polar orthorhombic (Pca21) ZrO2 with Mg on 9.38% of the cation sites and compensating vacancies on 4.69% of the O sites, stress-free, one quasi-random Zr29Mg3O61 cell
functional: r2SCAN+rVV10
remark: a more distorted form of the stress-free polar phase is lower
effective number of nearest neighbors of Mg: 5.2
average bond length of Mg: 2.081 Å
effective number of nearest neighbors of Zr: 6.5
average bond length of Zr: 2.136 Å
effective number of nearest neighbors of O: 3.4
average bond length of O: 2.133 Å

clean (001) surface of C54-TiSi2, reaction Mo(cht)(CO)3 → C10H7MoO3* + H* (by C-H scission; Mo(cht)(CO)3 = tricarbonyl(cycloheptatriene)molybdenum), 1.57 nm² surface unit cell, gas-phase pressure of 10 Pa
functional: transition-state theory on r2SCAN+rVV10
remark: this method missed its lab check on sticking probabilities; a lower path may exist; a lower, reacted state exists; includes a rearrangement of the surface; other bonds change too; the adsorbed molecule has a nearly broken bond; the slab has a lower form
Arrhenius activation energy Ea with the adsorbed state as initial state, T = 250 °C: 0.96 eV
log10 of the prefactor of the reaction from the adsorbed state in s⁻¹ at 250 °C: 10.6
log10 of the rate constant from the adsorbed state in s⁻¹ at 250 °C: 1.3

RuAl [Pm-3m], step along [1-10] on the (110) surface, unreconstructed, one layer high, from the vicinal (2 2 -1) surface with terraces 6.0 Å wide, second lowest-energy edge termination in PBEsol at midway chemical potentials, whose least coordinated atom is Ru with 7 neighbours, with 0.5 fewer Al atoms per period than the crystal and its terraces would have
functional: RPBE on rescaled PBEsol geometries
remark: such dipoles came out smaller than the few measured ones
electric dipole moment of one repeat length of step (positive for work function change ΔΦ < 0): 0.011 D

dissociation of adsorbed CH3C(N)NC(CH2)CH2O into adsorbed CH3C(N)NC(CH2)CH2 and O on Cu(111)
functional: rev-vdW-DF2
remark: this method missed its lab check
reaction barrier measured from the adsorbed reactant: 0.95 eV

elementary step CH2* → CH* + H* on I-covered Ir(111) with 5.8 preadsorbed I atoms per nm², surface cell area 1.03 nm²
functional: harmonic transition-state theory on RPBE//rev-vdW-DF2
remark: an adsorbed state may be short-lived; the saddle is mainly another motion than the bond's breaking
log10(kf/s⁻¹) at 200 °C: 12.0
log10(kf/s⁻¹) at 300 °C: 12.2
log10(kf/s⁻¹) at 400 °C: 12.3

non-crystalline InGaZnO4, O atom (bonded to 2 Ga and 1 Zn; 3.89 Å from the defect) at an O vacancy (charge 0; the missing O was bonded to 2 Ga and 2 Zn; nearest metals Ga at 1.4 Å, Zn at 1.6 Å, Zn at 2.3 Å, Ga at 2.4 Å and Zn at 3.5 Å)
functional: r²SCAN
remark: not checked against measurements; a learned potential made the glass; with the core hole its sign may differ
initial-state O 1s binding energy relative to the average for oxygen in the defect-free film: 0.42 eV
O 1s binding energy shift in the initial-state approximation, relative to the same atom without the defect: 0.05 eV

dissociation of SbOCl3 into SbCl3 and O in the gas phase
functional: CCSD(T)//ωB97X-D3(BJ)
remark: not checked against measurements
bond dissociation energy D_0: 2.46 eV

hexagonal gallium nitride [P63mc, no. 186], I1 stacking fault on (0001), p = 2×10²⁰ cm⁻³
functional: PBEsol on r2SCAN geometries
remark: not checked against measurements
planar fault energy: 20.3 mJ/m²